DFT results

dissociation of Ta(CH₃C(CH₂)(CH₃)N)* into Ta* and CH₃C(CH₂)(CH₃)N* on Si-terminated TaSi₂(101̄2) by harmonic transition-state theory on rev-vdW-DF2 (remark: this method missed its lab check on barriers; the saddle has no imaginary mode on a rigid slab; the surface itself rearranges) → log10 k_f(200 °C) in s⁻¹ -4.8, log10 k_f(300 °C) in s⁻¹ -1.8, log10 k_f(400 °C) in s⁻¹ 0.2, log10 of the reverse rate constant in s⁻¹ at 300 °C, per site at unit coverages 2.5
the reaction Ir(CH2CHCH2)(CO)2* → Ir(CO)2* + CH2CHCH2* on Ir(111) by RPBE//rev-vdW-DF2 → E_a from the adsorbed reactant 1.04 eV
RhBr(CO) + CO dissociation channel of the isolated RhBr(CO)₂ molecule by CCSD(T)//ωB97X-D3(BJ) (remark: not checked against measurements) → BDE at 0 K 1.97 eV
amorphous SiO₂ with 4.1 OH groups/nm², N atom (in C7H11HfN; bonded to 2 C and Hf; accepting an H bond from O) of the adsorbed product of the step O-H* + O-Hf(C5H5)(NMe2)2* → (O)2Hf(C5H5)(NMe2)* + HNMe2 (earlier: HfCp(NMe2)3 binds at O-H and loses NMe2 as HNMe2), areal coverage of 0.69 per square nanometer by r2SCAN ΔSCF on r2SCAN+rVV10 geometries (remark: not checked against measurements; one small patch, and a learned potential made the glass; the surface is metastable, as it has a lower form; the product may have lower forms) → binding-energy shift of the N 1s photoelectron line from that of N with 2 C and one Hf as bonded neighbours in the gaseous HfCp(NMe2)3 precursor 0.89 eV, initial-state shift ΔE_init(N 1s) relative to N bonded to 2 C and Hf in a free CpHf(NMe2)3 molecule 1.38 eV, N 1s final-state shift with respect to N bonded to 2 C and Hf in the free HfCp(NMe2)3 molecule -0.49 eV
diamond cubic Si in Fd-3m, Zn on Si's site next to interstitial H, charge 0, spin 1/2, about C1 symmetry, nucleus: Zn with 1 H at 1.75 Å and 3 Si at 2.33 to 2.39 Å, part of the defect, 2.39 Å from the atom with the most spin by PBEsol on HSE06 geometries (remark: probably depends on the cell's size; the sign means little, as η is near 1) → C_Q(⁶⁷Zn) -33.4 MHz
the gas-phase dissociative ionization e⁻ + Se(NMe2)(OH) → Se(NMe2)⁺ + OH + 2 e⁻ by CCSD(T)//ωB97X-D3(BJ) (remark: not checked against measurements) → thermochemical threshold E_th(0 K) 10.23 eV
the aqueous equilibrium [Pd(OH)(H2O)3]⁺ ⇌ [Pd(OH)2(H2O)2] + H⁺ by PBE0-D3(BJ)/SMD//B3LYP-D4 with no outer waters and a literature proton hydration energy (remark: the same calculation in ωB97M-V/SMD missed its lab check; the method's mean absolute error on like measurements is 4.1 log units) → pK_a at 25 °C 4.8
MoP in P-6m2, free-standing 4.93 nm thick (0001) film, 31 atomic layers, both faces Mo-terminated, 300 K, current along [1-100] by r²SCAN (remark: not checked against measurements) → ballistic-limit G/W 36.6 G₀/nm, ballistic conductance per unit cross-sectional area 0.575 ×10¹⁵ S/m², ballistic conductance per area normalized to the bulk value 0.969, (σ/τ)/(σ/τ)_bulk at equal constant τ 0.779